Simulation summary

amorphous indium gallium zinc oxide with an atomic ratio of In:Ga:Zn = 2:1:2, O atom (neighbours Zn at 1.94 Å (which has 3 O), In at 2.13 Å (4 O), In at 2.16 Å (5 O), In at 2.37 Å (5 O); 2.38 Å from the defect) at an O vacancy holding one H (charge +1; as H on metal; the missing O was bonded to 3 In and 1 Zn; nearest metals Zn at 1.8 Å, In at 2.2 Å, In at 2.4 Å, In at 2.6 Å and In at 3.2 Å) / DFT-r2SCAN (remark: not checked against measurements; a learned potential made the glass; without the cell's charged background, about 0.2 eV higher per unit of positive charge; with the core hole its sign may differ) / initial-state O 1s binding-energy shift (relative to its element's mean in the defect-free film): 0.39 eV / initial-state O 1s binding-energy shift (relative to the same atom without the defect): 0.44 eV